Calculated properties

* amorphous Ga-Zn oxide (Ga:Zn = 1:2), O atom (bonded to 3 Ga; 2.83 Å from the defect) at an O vacancy with one H 4.0 Å away (charge -1; as H on metal; the missing O was bonded to 1 Ga and 2 Zn; the metals nearest to the vacant site are Zn at 1.4 Å, Zn at 1.7 Å, Ga at 2.1 Å, Ga at 3.1 Å and Zn at 3.2 Å): LAK on r2SCAN geometries (remark: such values missed their lab check; a learned potential made the glass; metals trap two of the electrons, and in HSE06 such forms are almost never as stable as charge +1) quadrupole coupling C_Q of ¹⁷O 5.22 MHz